Calculated properties

| formula | case | functional | remark | result |
|---|---|---|---|---|
| Si–N bond scission by NH₄⁺/HF₂⁻ in water for the Si(NH₂)(OH)₂-NHSiH₃ cluster model of silicon nitride | 3 additional explicit water molecules, 1 M preassociated etchant, associative pathway | r2SCAN-D4/SMD//B3LYP-D4 | this method missed its lab check; probably overstates the barrier, as another protonated group would leave first; ωB97M-V's Si-N barriers are far below those from measured etch rates | free energy of activation ΔG_act (25 °C, max. rise from reactants or any prior minimum) 38.5 kJ mol⁻¹; log10 of the Eyring rate constant per bond (s⁻¹) at 25 °C and 1 M preassociated etchant 6.1 |
| beta-trisilicon tetranitride | C–Ti complex (C_Si–Ti_Si), charge -1, spin 1/2, about Cs symmetry, nucleus: Si with 4 N at 1.73 to 1.74 Å, 4.74 Å from the atom with the most spin | PBEsol on HSE06 geometries | the isotropic part lacks core polarization | ²⁹Si a_iso -11.3 MHz; axial spin-dipolar term b of the ²⁹Si A-tensor (A∥ = a_iso + 2b) -0.62 MHz |
| amorphous Ga-Zn oxide (Ga:Zn = 2:1) | Ga atom (neighbours O at 1.83, 1.84 and 1.87 Å; nearest metal Ga at 2.71 Å; 1.72 Å from the defect) with the most spin in its sphere at an O vacancy (charge +1; the missing O was bonded to 2 Ga and 1 Zn; nearest metals Ga at 1.7 Å, Ga at 1.7 Å, Zn at 2.1 Å, Zn at 3.6 Å and Zn at 3.8 Å) | HSE06 on r2SCAN geometries | a learned potential made the glass; this form is never the stable one in HSE06 | s contribution to the local spin moment in the PAW sphere 0.066 electrons; p spin population ρ_p inside the atom's PAW sphere 0.093 electrons; d-orbital spin population in the atom's PAW sphere 0.008 electrons |
| fluorinated In₂O₃(111) surface of the bixbyite phase at a F coverage of 3.4 nm⁻² | reaction In(NH2)3* → In vacancy + In(NH2)3(g) at a top In atom (originally bonded to 3 O and 3 F), lateral cell area of 1.78 nm² | ωB97M-V//r2SCAN+rVV10 | not checked against measurements | E_des(etch product) 5.97 eV |